{"compound": "Zr₂Ru₃GeSi₃", "space_group": "Amm2, no. 38", "method": "r²SCAN", "formation energy from the elements [eV/atom]": -0.6}
{"compound": "Mg₃Zn₂S₃Se₂", "space_group": "Cm, no. 8", "method": "BLYP", "formation energy from the elements [eV/atom]": -1.3}
{"compound": "Pb₄MgS₄Se", "space_group": "R3̄m, no. 166", "method": "HSE06", "formation energy from the elements [eV/atom]": -0.7}
{"compound": "Pt₄Si", "space_group": "I4/m, no. 87", "method": "PBEsol", "formation energy from the elements [eV/atom]": -0.2}
{"compound": "NiPtAu₈", "space_group": "P4/m, no. 83", "method": "vdW-DF", "formation energy from the elements [eV/atom]": 0.1}
{"compound": "Ca₂SbN₃", "space_group": "C2/c, no. 15", "method": "HSE06", "formation energy from the elements [eV/atom]": -0.5}
{"compound": "Hf₂ZrTeS₄Se", "space_group": "Cm, no. 8", "method": "HSE06+D3(BJ)", "formation energy from the elements [eV/atom]": -1.7}
{"compound": "ZrVMo", "space_group": "P3m1, no. 156", "method": "PET-OMAD-S (machine-learned potential)", "formation energy from the elements [eV/atom]": 0.1}
{"compound": "EuAg2GaGe", "space_group": "I4mm", "method": "PBEsol", "formation energy from the elements [eV/atom]": -0.4}
{"compound": "La₄Pt₄Sb₃As", "space_group": "Imm2, no. 44", "method": "r²SCAN", "formation energy from the elements [eV/atom]": -1.4}
{"compound": "LaScNi₂Al₄", "space_group": "Amm2, no. 38", "method": "r2SCAN-L", "remark": "doubtful: it includes the strain energy of another functional's geometry", "formation energy from the elements [eV/atom]": -0.6}
{"compound": "Ca₂CdZnSe₂S₂", "space_group": "C2, no. 5", "method": "r²SCAN", "formation energy from the elements [eV/atom]": -1.4}